Simulation summary

Task: estimate the DFT-r2SCAN result for a Zn atom (neighbours O at 1.92, 1.94, 2.01 and 2.07 Å; H at 1.83 Å; nearest metal Zn at 2.90 Å; 1.83 Å from the defect) at interstitial H (charge 0; as H on metal; nearest metals Zn at 1.8 Å, Ga at 2.2 Å, Zn at 2.4 Å, Zn at 2.6 Å and Ga at 2.7 Å) in InGaZnO4 (amorphous, quench rate = 3 K/ps) (remark: a learned potential made the glass; this form is never the stable one in HSE06).
Answer: local s spin magnetization inside the PAW sphere -0.010 electrons, np↑ − np↓ within the atomic PAW sphere 0.000 electrons and d-orbital spin population in the atom's PAW sphere 0.061 electrons